Simulation summary

Calculations on a lead-for-indium substitution (site 2 of 3) in orthorhombic Cu-In-Sn compound Cu₄In₃Sn (space group #25) (1-in-12 replacement) with r2SCAN+SOC yield a density of states within about 0.4 eV of the Fermi level of 0.306 states/eV per atom.
With HSE06, we obtain for a rhodium-for-silicon substitution in tetragonal hafnium silicide Hf₂Si (space group #140) (1-in-8 replacement) a density of states within about 0.4 eV of the Fermi level of 0.489 states/eV per atom.
Calculations on PbFCl-type EuOCl with r²SCAN yield a density of states within about 0.4 eV of the Fermi level of 0.590 states/eV per atom, a spin polarisation near the Fermi level of 99.81 % and a largest spin moment on one atom of 6.078 μB.
With rev-vdW-DF2, we obtain for monoclinic Fe-Pt-Ni compound FePtNi₄ (space group #10) a density of states within about 0.4 eV of the Fermi level of 1.135 states/eV per atom, a spin polarisation near the Fermi level of -56.47 % and a largest spin moment on one atom of 2.908 μB.
With OFR2, we obtain for a scandium-for-ruthenium substitution in modified-fluorite RuO₂ (1-in-8 replacement) a density of states within about 0.4 eV of the Fermi level of 0.576 states/eV per atom.
With HISS, we obtain for tetragonal Mn-Co-Pd-Ni compound Mn₄CoPd₂Ni (space group #139) a density of states within about 0.4 eV of the Fermi level of 0.279 states/eV per atom, a spin polarisation near the Fermi level of -30.32 % and a largest spin moment on one atom of 4.128 μB.
With r²SCAN, we obtain for a carbon-for-nitrogen substitution (next to 6 Nb) in hexagonal hafnium tantalum niobium nitride HfTa₂Nb₃N₆ (space group #187) (1-in-24 replacement) a density of states within about 0.4 eV of the Fermi level of 0.243 states/eV per atom.
Calculations on a neutral vacant palladium site (site 5 of 5) in tetragonal Sc-Pd-Ag compound ScPd₁₄Ag (space group #123) (32-site supercell) with HSE06 yield a density of states within about 0.4 eV of the Fermi level of 0.769 states/eV per atom.
With r²SCAN, we obtain for rhombohedral Rh-Co compound Rh₃Co₄ (space group #160) a density of states within about 0.4 eV of the Fermi level of 1.042 states/eV per atom, a spin polarisation near the Fermi level of -42.50 % and a largest spin moment on one atom of 2.171 μB.
Calculations on monoclinic Sr-Ca-Ru-Ga compound SrCa₃Ru₂Ga₂ (space group #8) with r2SCAN+D3(BJ)-ATM yield a density of states within about 0.4 eV of the Fermi level of 0.636 states/eV per atom.
With PBEsol+SOC, we obtain for trigonal manganese zinc oxide Mn₂ZnO₆ (space group #162) a density of states within about 0.4 eV of the Fermi level of 0.448 states/eV per atom, a largest spin moment on one atom of 2.147 μB and a largest orbital moment on one atom, in size of 0.019 μB.
Calculations on monoclinic Hf₃TiSe₆Te₂ (space group #10) with r²SCAN yield a density of states within about 0.4 eV of the Fermi level of 0.263 states/eV per atom.